Calculated properties

[strained cells' levels (r2SCAN, without spin-orbit coupling)] ordered Mg0.75Cd0.25Te (#215): electron deformation potential = 2.8 eV
[strained cells' levels (r2SCAN, without spin-orbit coupling)] Ag2AlBSe4 (I-4): electron deformation potential = 6.2 eV
[strained cells' levels (r2SCAN, without spin-orbit coupling)] AgBi2Se3Cl (#12), temperature: 900, bands: hse06, carriers: electrons, doping: 19: electron deformation potential = 1.8 eV
[strained cells' levels (r2SCAN, without spin-orbit coupling)] Ag3VO4 (C2/c): electron deformation potential = 2.8 eV
[strained cells' levels (r2SCAN, without spin-orbit coupling)] TlLaF4 (#62), temperature: 900, bands: hse06, carriers: electrons, doping: 19: electron deformation potential = 3.0 eV
[strained cells' levels (r2SCAN, without spin-orbit coupling)] In4Sb2S9 (P-3c1): electron deformation potential = 2.7 eV
[strained cells' levels (r2SCAN, without spin-orbit coupling)] MgCdSi2P4 (I-4): electron deformation potential = 2.6 eV
[strained cells' levels (r2SCAN, without spin-orbit coupling)] ordered Mg0.25Zn0.75Se (#121): electron deformation potential = 5.5 eV